With LAK on r²SCAN geometries, we obtain for an O atom (bonded to 2 In and 1 Ga; 2.47 Å from the defect) at an O vacancy (charge +2; the missing O was bonded to 3 In and 1 Ga; nearest metals In at 2.0 Å, In at 2.2 Å, Ga at 2.8 Å, In at 2.8 Å and In at 3.5 Å) in amorphous InGaZnO4 (cooled at 270 K/ps) (remark: such values missed their lab check; a learned potential made the glass; the structure isn't a minimum in HSE06; includes a lasting rearrangement of the glass) a ¹⁷O QCC (C_Q) of 5.09 MHz. With DFT (r2SCAN), we obtain for an O atom (bonded to 2 In and 1 Ga; 3.81 Å from the defect) (the lower in coupling of 2 such) at an O vacancy holding two H (charge 0; as two H on metals; the missing O was bonded to 3 In; nearest metals In at 2.1 Å, In at 2.1 Å, In at 2.1 Å, Ga at 3.2 Å and Zn at 3.7 Å) in amorphous In-Ga-Zn-O (In:Ga:Zn = 1:2:1) (remark: such values missed their lab check; a learned potential made the glass) a ¹⁷O QCC (C_Q) of 4.21 MHz and a quadrupolar asymmetry of 0.26.